Calculated properties

| formula | symmetry | system | functional | ¹⁴N NQCC [MHz] | Voronoi atomic spin population ρ [electrons] |
|---|---|---|---|---|---|
| wurtzite aluminium nitride | P6<sub>3</sub>mc, hexagonal | Mg at the Al position neighboring Zn at the Al position, charge -1, spin 1/2, about Cs symmetry, nucleus: N with 2 Al at 1.86 Å, 1 Mg at 2.05 Å and 1 Zn at 2.11 Å, with the most spin | r2SCAN on HSE06 geometries | 5.24 | 0.573 |
| h-BN | P63/mmc | B on N's site, at the measured lattice, charge -1, spin 1/2, about C3v symmetry, nucleus: N with 3 B at 1.42 to 1.46 Å, 2.61 Å from the atom with the most spin, mean of 6 alike | r2SCAN on HSE06 geometries | -0.76 | 0.013 |
| wurtzite gallium mononitride | P6<sub>3</sub>mc, hexagonal | Ge at the Ga position neighboring the N vacancy, charge +1, spin 1/2, about C3v symmetry, nucleus: N with 4 Ga at 1.94 to 1.95 Å, 4.93 Å from the atom with the most spin, mean of 3 alike | r2SCAN on HSE06 geometries | 0.42 | 0.042 |